First-principles data

According to PET-OMat-S (machine-learned potential), FePd6Ni2 (space group #69) (under biaxial strain of +1.2% in the (001) plane) has an energy relative to the unstrained cell of 2.155 meV/atom and a mean in-plane stress, positive in tension of 2.003 GPa.
According to GGA-PBEsol, chalcopyrite-type zinc germanium phosphide (+1% [110] uniaxial strain) has an energy relative to the unstrained cell of 0.744 meV/atom and a uniaxial stress, positive in tension of 1.288 GPa.
At the r2SCAN+D3(BJ) level, C2Cl2FNS (space group #19) (under biaxial strain of +3.6% in the (001) plane) shows an energy relative to the unstrained cell of 1.744 meV/atom and a mean in-plane stress, positive in tension of 0.380 GPa.
According to GFN1-xTB (tight binding), TiPt7 (space group #139) (under biaxial strain of +1% in the (001) plane) has an energy relative to the unstrained cell of 0.928 meV/atom and a mean in-plane stress, positive in tension of 1.333 GPa.
At the r2SCAN+SOC level, Pt2AgAuGa4 (space group #6) (under biaxial strain of +2% in the (010) plane) (remark: doubtful) shows an energy relative to the unstrained cell of 5.240 meV/atom.
At the MACE-MPA-0 (machine-learned potential) level, TaVMo (space group #74) ([010], [001] shear strain component = +3.6%) shows an energy relative to the unstrained cell of 5.745 meV/atom and a shear stress of 3.198 GPa.
According to MACE-MPA-0 (machine-learned potential), CrNi6Sb (space group #123) (-0.8% [110] uniaxial strain) has an energy relative to the unstrained cell of 0.526 meV/atom and a uniaxial stress, positive in tension of -1.762 GPa.
At the PET-OMat-S (machine-learned potential) level, Zr4Fe7Ge6 (space group #229) ((001) biaxial strain, ε_∥ = +4.5%, ε_⊥ = 0) shows an energy relative to the unstrained cell of 54.27 meV/atom and a mean in-plane stress, positive in tension of 13.20 GPa.
According to PET-OMat-S (machine-learned potential), Ce3Ni2B2N3 (space group #139) (under biaxial strain of +1% in the (001) plane) has an energy relative to the unstrained cell of 2.216 meV/atom and a mean in-plane stress, positive in tension of 2.695 GPa.
According to SevenNet-l3i5 (machine-learned potential), Ag3TlZrS4 (space group P-43m) (+1% biaxial strain in the (001) plane, other dimensions held) has an energy relative to the unstrained cell of 1.220 meV/atom and a mean in-plane stress, positive in tension of 0.670 GPa.
According to r2SCAN+D3(BJ), C4H6Cl10Ge4 (space group #2) (+1% [010] uniaxial strain) has an energy relative to the unstrained cell of -0.019 meV/atom and a uniaxial stress, positive in tension of 0.025 GPa.
At the MACE-MPA-0+D3(BJ) (machine-learned potential) level, CsKI2O6 (space group #6) (under biaxial strain of +0.75% in the (001) plane) shows an energy relative to the unstrained cell of 0.401 meV/atom and a mean in-plane stress, positive in tension of 0.435 GPa.
According to GGA-PBEsol, InF3 (space group R-3c) (+1.5% biaxial strain in the (0001) plane) has an energy relative to the unstrained cell of -0.372 meV/atom and a mean in-plane stress, positive in tension of 0.239 GPa.
At the GGA-PBEsol level, ordered Cd0.2Zn0.8O (space group #139) (under biaxial strain of -1% in the (001) plane) shows an energy relative to the unstrained cell of 1.531 meV/atom and a mean in-plane stress, positive in tension of -2.264 GPa.
At the PET-MAD-S 1.6 (machine-learned potential) level, HfTaNb4B8 (space group #12) (under biaxial strain of +1.5% in the (001) plane) shows an energy relative to the unstrained cell of 8.084 meV/atom and a mean in-plane stress, positive in tension of 8.000 GPa.
According to r²SCAN, ZnSnCl6 (space group #148) (under biaxial strain of +1.5% in the (0001) plane) has an energy relative to the unstrained cell of 1.107 meV/atom and a mean in-plane stress, positive in tension of 0.697 GPa.
According to PET-MAD-S 1.6 (machine-learned potential), Mg2SnSiAs4 (space group #82) (under biaxial strain of +2% in the (100) plane) has an energy relative to the unstrained cell of 4.680 meV/atom and a mean in-plane stress, positive in tension of 1.426 GPa.
According to r²SCAN, α-gallium oxide ([0001], [11-20] shear strain component = +0.75%) has an energy relative to the unstrained cell of 0.163 meV/atom and a shear stress of 0.657 GPa.
According to MS0, ordered Sn0.8Ge0.2Te (space group #139) (uniaxially strained by +3% along [001], zero transverse strain) has an energy relative to the unstrained cell of 10.76 meV/atom and a uniaxial stress, positive in tension of 3.439 GPa.
According to r²SCAN, Sc6WO12 (space group #148) (under biaxial strain of -2.4% in the (0001) plane) (remark: doubtful: two programs disagree under PBEsol) has an energy relative to the unstrained cell of 15.09 meV/atom.
At the PET-OMat-S (machine-learned potential) level, Co3Ni4 (space group #139) (+0.8% [001] uniaxial strain) shows an energy relative to the unstrained cell of 0.375 meV/atom and a uniaxial stress, positive in tension of 1.356 GPa.
At the PET-MAD-S 1.6 (machine-learned potential) level, CsLiZrF6 (space group #149) (under biaxial strain of -3% in the (0001) plane) shows an energy relative to the unstrained cell of 5.418 meV/atom and a mean in-plane stress, positive in tension of -1.589 GPa.
According to PET-OMat-S (machine-learned potential), Ni5GaP (space group #123) (under biaxial strain of +0.8% in the (100) plane) has an energy relative to the unstrained cell of 1.113 meV/atom and a mean in-plane stress, positive in tension of 1.902 GPa.
According to CHGNet 0.3.0 (machine-learned potential), Ti3MoRu3Co (space group #99) ((100) biaxial strain, ε_∥ = +3%, ε_⊥ = 0) has an energy relative to the unstrained cell of 29.66 meV/atom and a mean in-plane stress, positive in tension of 10.25 GPa.